Simulation summary

1. pristine AlN(101̄0), surface Al atom (bonded to 3 N, and to Cl of the adsorbate; 0.1 Å below the adsorbate-free surface's top heavy atom) beside reacted SiH2Cl2 (split into ClH2Si (on Al and N) and Cl (on Al)), coverage 1.08 per nm²: r²SCAN on r²SCAN+rVV10 geometries (remark: other products may be lower) net Bader charge of the aluminum atom in the ground state 2.39 e, Bader charge on core-ionised Al, counting the hole's positive charge 2.65 e
2. amorphous Al₂O₃ with 7.2 F atoms/nm², surface Al atom (bonded to 2 F and 3 O; 1.6 Å below the adsorbate-free surface's top heavy atom; one of 2 alike) beside reacted BCl3 (split into BCl2 (on O) and Cl (on Al)), coverage 0.90 per nm²: r²SCAN on r²SCAN+rVV10 geometries (remark: one small patch, and a learned potential made the glass; the surface is metastable, as it has a lower form; other products may be lower) net Bader charge of the aluminum atom in the ground state 2.52 e, Bader charge on core-ionised Al, counting the hole's positive charge 2.98 e